Simulation summary

amorphous In-Ga-Zn-O (In:Ga:Zn = 1:1:2), O atom (bonded to 2 In and 2 Zn; 3.90 Å from the defect) at an O vacancy holding two H (charge +2; as one H on metal and a hydroxyl; the missing O was bonded to 3 In and 1 Zn; nearest metals Zn at 1.9 Å, In at 2.0 Å, In at 2.3 Å, In at 2.9 Å and Zn at 3.7 Å) by LAK on r2SCAN geometries (remark: such values missed their lab check; a learned potential made the glass; the sign means little, as η is near 1) -> ¹⁷O quadrupole coupling C_Q (eQV_zz/h) -1.84 MHz
amorphous InGaZnO4, O atom (bonded to 1 In, 1 Ga and 1 Zn; to 1 In, 1 Ga and 2 Zn without the defect; 2.57 Å from the defect) at an O vacancy (charge +2; the missing O was bonded to 1 In, 1 Ga and 1 Zn; nearest metals In at 2.1 Å, Zn at 2.2 Å, Ga at 2.4 Å, Zn at 2.9 Å and Zn at 3.0 Å) by HSE06 on r2SCAN geometries (remark: such values missed their lab check; a learned potential made the glass) -> ¹⁷O quadrupole coupling C_Q (eQV_zz/h) 2.40 MHz
amorphous Ga-Zn oxide (Ga:Zn = 2:1), O atom (bonded to 2 Ga and 2 Zn at 1.88 to 2.23 Å), defect-free, quenched sample 1 by DFT-r2SCAN (remark: such values missed their lab check; a learned potential made the glass) -> ¹⁷O quadrupole coupling C_Q (eQV_zz/h) -2.94 MHz, asymmetry η$_{Q}$ of the quadrupole coupling tensor 0.28
amorphous In-Zn oxide (In:Zn = 5:1), O atom (bonded to 4 In; 3.19 Å from the defect) at interstitial H (charge -1; as a hydroxyl; nearest metals In at 2.5 Å, In at 2.6 Å, In at 2.6 Å, In at 2.7 Å and In at 3.0 Å) by DFT-r2SCAN (remark: such values missed their lab check; a learned potential made the glass; it may ionize in a larger cell; metals trap two of the electrons, and in HSE06 such forms are almost never as stable as charge +1; includes a lasting rearrangement of the glass) -> ¹⁷O quadrupole coupling C_Q (eQV_zz/h) 2.53 MHz, asymmetry η$_{Q}$ of the quadrupole coupling tensor 0.56
amorphous In-Ga-Zn-O (In:Ga:Zn = 2:2:1), O atom (bonded to 2 In, 1 Ga and 1 Zn at 2.00 to 2.17 Å), defect-free, quenched sample 5 by DFT-r2SCAN (remark: such values missed their lab check; a learned potential made the glass) -> ¹⁷O quadrupole coupling C_Q (eQV_zz/h) 1.54 MHz, asymmetry η$_{Q}$ of the quadrupole coupling tensor 0.84
amorphous In-Ga-Zn oxide (In:Ga:Zn = 2:1:1), O atom (bonded to 1 In and 2 Ga; 3.84 Å from the defect) at interstitial H (charge +1; as a hydroxyl; nearest metals In at 2.4 Å, In at 2.5 Å, Ga at 2.6 Å, In at 2.8 Å and In at 3.0 Å) by HSE06 on r2SCAN geometries (remark: such values missed their lab check; a learned potential made the glass) -> ¹⁷O quadrupole coupling C_Q (eQV_zz/h) 5.03 MHz
amorphous oxide of In and Zn in the atomic ratio 1:1, O atom (bonded to 3 In and 1 Zn at 2.05 to 2.20 Å), defect-free, quenched sample 2 by r2SCAN with semicore states (remark: such values missed their lab check; a learned potential made the glass) -> ¹⁷O quadrupole coupling C_Q (eQV_zz/h) 1.27 MHz
amorphous In-Ga-Zn-O (In:Ga:Zn = 3:1:2), O atom (bonded to 2 In and 2 Zn; 3.61 Å from the defect) at an O vacancy (charge +2; the missing O was bonded to 2 In and 2 Zn; nearest metals Zn at 1.9 Å, In at 2.2 Å, In at 2.3 Å, Zn at 2.5 Å and In at 3.6 Å) by DFT-r2SCAN (remark: such values missed their lab check; a learned potential made the glass) -> ¹⁷O quadrupole coupling C_Q (eQV_zz/h) -2.92 MHz, asymmetry η$_{Q}$ of the quadrupole coupling tensor 0.79
amorphous In-Ga-Zn-O (In:Ga:Zn = 4:2:3), O atom (bonded to 2 In and 1 Ga; to 2 In, 1 Ga and 1 Zn without the defect; 2.77 Å from the defect) at an O vacancy holding one H (charge -1; as H on metal; the missing O was bonded to 1 In, 1 Ga and 2 Zn; nearest metals Ga at 1.7 Å, Zn at 2.1 Å, In at 2.5 Å, Zn at 2.9 Å and Zn at 3.5 Å) by LAK on r2SCAN geometries (remark: such values missed their lab check; a learned potential made the glass; it may ionize in a larger cell; metals trap two of the electrons, and in HSE06 such forms are almost never as stable as charge +1) -> ¹⁷O quadrupole coupling C_Q (eQV_zz/h) 5.08 MHz
amorphous-phase Ga$_{2}$O$_{3}$, O atom (bonded to 3 Ga at 1.85 to 1.92 Å) (the higher in coupling of 2 such), defect-free, quenched sample 4 by DFT-r2SCAN (remark: such values missed their lab check; a learned potential made the glass) -> ¹⁷O quadrupole coupling C_Q (eQV_zz/h) 6.39 MHz, asymmetry η$_{Q}$ of the quadrupole coupling tensor 0.47
amorphous In-Ga-Zn oxide (In:Ga:Zn = 1:3:2), O atom (bonded to 2 In and 2 Ga; 3.96 Å from the defect) at an O vacancy (charge 0; the missing O was bonded to 2 Ga and 1 Zn; nearest metals Ga at 1.5 Å, Ga at 1.8 Å, Zn at 2.7 Å, Ga at 3.4 Å and Zn at 3.5 Å) by DFT-r2SCAN (remark: such values missed their lab check; a learned potential made the glass) -> ¹⁷O quadrupole coupling C_Q (eQV_zz/h) 2.46 MHz, asymmetry η$_{Q}$ of the quadrupole coupling tensor 0.55
amorphous oxide of In and Zn in the atomic ratio 1:5, O atom (bonded to 4 Zn at 1.94 to 2.36 Å), defect-free, quenched sample 1 by r2SCAN with semicore states (remark: such values missed their lab check; a learned potential made the glass) -> ¹⁷O quadrupole coupling C_Q (eQV_zz/h) -2.37 MHz
amorphous In-Ga-Zn-O (In:Ga:Zn = 1:2:1), O atom (bonded to 2 In and 1 Ga; 3.38 Å from the defect) at interstitial H (charge -1; as H on metal; nearest metals In at 1.8 Å, In at 2.6 Å, In at 3.2 Å, In at 3.4 Å and Ga at 3.4 Å) by HSE06 on r2SCAN geometries (remark: such values missed their lab check; a learned potential made the glass; usually not the lowest form at this charge) -> ¹⁷O quadrupole coupling C_Q (eQV_zz/h) 5.47 MHz
amorphous oxide of In and Zn in the atomic ratio 1:3, O atom (bonded to 1 In and 3 Zn; 3.15 Å from the defect) at an O vacancy holding two H (charge 0; as two H on metals; the missing O was bonded to 1 In and 3 Zn; nearest metals Zn at 2.1 Å, Zn at 2.1 Å, Zn at 2.3 Å, In at 2.3 Å and Zn at 3.2 Å) by HSE06 on r2SCAN geometries (remark: such values missed their lab check; a learned potential made the glass) -> ¹⁷O quadrupole coupling C_Q (eQV_zz/h) 2.24 MHz
amorphous In-Ga-Zn-O (In:Ga:Zn = 3:2:1), O atom (bonded to 2 In and 1 Zn; 2.77 Å from the defect) at interstitial H (charge -1; as H on metal; nearest metals In at 1.7 Å, In at 2.0 Å, Ga at 2.6 Å, Ga at 2.7 Å and Ga at 3.5 Å) by LAK on r2SCAN geometries (remark: such values missed their lab check; a learned potential made the glass; usually not the lowest form at this charge) -> ¹⁷O quadrupole coupling C_Q (eQV_zz/h) 4.54 MHz
amorphous oxide of In and Ga in the atomic ratio 1:2, O atom (bonded to 1 In and 2 Ga; 1.59 Å from the defect) at interstitial H (charge +1; as a hydroxyl; nearest metals Ga at 2.5 Å, Ga at 2.6 Å, In at 2.7 Å, Ga at 2.7 Å and In at 2.9 Å) by LAK on r2SCAN geometries (remark: such values missed their lab check; a learned potential made the glass; includes a lasting rearrangement of the glass) -> ¹⁷O quadrupole coupling C_Q (eQV_zz/h) 3.97 MHz